Computed values

compound, space group, case, functional, remark, result
amorphous In-Ga-Zn oxide (In:Ga:Zn = 2:1:2), -, "In atom (bonded to 6 O; 2.76 Å from the defect) at interstitial H (charge -1; as a hydroxyl; nearest metals In at 2.6 Å, Zn at 2.6 Å, Zn at 2.6 Å, In at 2.7 Å and In at 2.8 Å)", LAK on r2SCAN geometries, "such values missed their lab check, which had only other elements; a learned potential made the glass; it may ionize in a larger cell; metals trap two of the electrons, and in HSE06 such forms are almost never as stable as charge +1", ¹¹⁵In quadrupolar coupling constant C_Q 198 MHz
"amorphous multicomponent oxide with In, Ga and Zn cations in a mole ratio of 4:2:3", -, O atom (of those within 4 Å) whose 1s level changes most at an O vacancy (charge +2), r2SCAN with a full core hole, such values missed their lab check; a learned potential made the glass; some sites aren't minima in HSE06; some sites include a lasting rearrangement of the glass, "onset energy E_onset of the O K absorption edge at 0.25 Mb (average of 24 site values, 1 eV broadening, calibrated against the measured ZnO peak) 531.76 eV; 24-site minimum of the O K-shell photoabsorption threshold E_th (0.25 Mb crossing, 1 eV smearing, calibrated to the experimental ZnO peak position) 530.60 eV; 24-site maximum of the O K-shell photoabsorption threshold E_th (0.25 Mb crossing, 1 eV smearing, calibrated to the experimental ZnO peak position) 533.19 eV; standard deviation (1σ) of the O K-edge absorption onset over 24 sites 0.73 eV; site-averaged O K-edge XANES onset energy (5 sites with 2 In, 1 Ga, and 1 Zn nearest neighbors, 0.25 Mb cross-section criterion, 1 eV broadening, energy scale aligned with the measured ZnO peak) 531.86 eV; mean O K-edge NEXAFS onset of the 3 sites having 3 In as bonded neighbours (threshold of 0.25 Mb, spectra broadened by 1 eV and calibrated to the experimental peak of ZnO) 531.24 eV"
an O vacancy with added F near the interface of Al2O3 on cation-terminated In0.5Ga0.5As(001), -, "0.1 Å into the In0.5Ga0.5As from interface 1, the upper cation-terminated (001) face of In0.5Ga0.5As against Al2O3", r2SCAN meta-GGA, one site in one model; includes a wider rearrangement of the stack; not checked against measurements, "E_b(F) at constant q = 0 (vs. free F atom, E_b > 0 means bound) 3.85 eV; E_b(F) at constant q = -1 (vs. free F atom, E_b > 0 means bound) 5.83 eV; E_b vs. free F atom (E_F = E_V of In0.5Ga0.5As, positive when bound) 4.89 eV; binding energy relative to an isolated F atom with the Fermi level at midgap of In0.5Ga0.5As (positive = bound) 4.80 eV; F binding energy relative to the gas-phase atom (positive when bound, electron chemical potential at the In0.5Ga0.5As CBM) 4.70 eV"
zircon-type ZrSiO4, -, "P_Si, M_tot = 1 μ_B at q = 0, M_tot = 0 μ_B at q = -1, metastable state at q = 0", DD-r2SCAN, "one charge is never the lowest (negative U); it has rearranged away from the named sites; a lower electronic state was found; one vibration describes it poorly; such barriers missed their lab check, and real ones can be far lower", "classical activation energy for electron capture at charge 0, from the CC diagram 0.00 eV; E_b (Marcus), electron capture, q = 0 0.01 eV; classical thermal barrier for hole capture from the 1D configuration-coordinate model, starting charge state -1 2.33 eV; E_b (Marcus), hole capture, q = -1 0.73 eV"
rutile GeO2, #136, "(Ga_Ge–H_i) defect complex, charge state 0", r2SCAN meta-GGA, -, net atomic charge from Bader analysis for one O atom 1.1 Å from the center of the defect -1.30 e; net atomic charge from Bader analysis for one O atom 1.7 Å from the center of the defect -1.29 e; net atomic charge from Bader analysis for one O atom 2.1 Å from the center of the defect -1.29 e; net atomic charge from Bader analysis for one O atom 2.3 Å from the center of the defect -1.30 e; net atomic charge from Bader analysis for one Ge atom 2.4 Å from the center of the defect 2.58 e; net atomic charge from Bader analysis for one O atom 2.6 Å from the center of the defect -1.30 e
reaction Si3H8* + Cl* → SiH3SiH2SiH2* + HCl* on Si-terminated IrSi(011) (axes b < a < c) precovered with 7.6 Cl per nm², -, 1.57 nm² surface supercell, r2SCAN+rVV10//rev-vdW-DF2, "the same calculation in rev-vdW-DF2 missed its lab check on clean surfaces' barriers; the layer rearranges into a higher form than its reference, and a lower one may exist; it binds differently on the clean surface; the clean surface's value is doubtful", "TS energy shift, covered minus clean surface, gas-referenced 2.86 eV"
"HfO2 + 6.25 at.% Y (cation basis), orthorhombic Pbca, antipolar, with 1.56% of O sites empty to balance the dopant charge", -, "lattice-matched to the polar phase's (001) plane under +3% biaxial strain, own minimum-energy orientation, cation disorder from a single Hf30Y2O63 SQS", r2SCAN+rVV10, -, CN_eff(Y) 6.9; average length of bonds to Y 2.312 Å; CN_eff(Hf) 6.6; average length of bonds to Hf 2.146 Å; CN_eff(O) 3.4; average length of bonds to O 2.151 Å
bare bixbyite Y2O3(111), -, "ligand transfer O* + PCl3 → O-PCl2* + Cl*, which hands Cl to a top Y atom (originally bonded to 5 O), 1.94 nm² cell", HSE06-D3(BJ)//r2SCAN+rVV10, not checked against measurements; a barrierless path may exist; a lower path may exist; the ligand ends on another atom, intrinsic activation energy (relative to the adsorbed reactant) 0.20 eV; transition state energy with respect to the separated reactants -1.08 eV; activation barrier in the reverse direction 2.81 eV; overall energy barrier (largest energy rise from any state to any later state) 0.20 eV